crystal; space group; case; functional; result
Pt7Cu; Fm-3m; (110) surface, ending in Pt3Cu over 4 Pt; r2SCAN; work function 5.1 eV
CuMnCl4; P2/m, monoclinic; -; r²SCAN+U+rVV10; calculated band gap 0.0 eV
Eu2Os3B5 (100) surface; C2, monoclinic; terminated by Eu over B; r2SCAN; surface energy 1.5 J/m2
Ba2Cu3VS6 (110) surface; C2/c, monoclinic; terminated by S over S and Ba, from the bulk band edges; r2SCAN; electron affinity 4.1 eV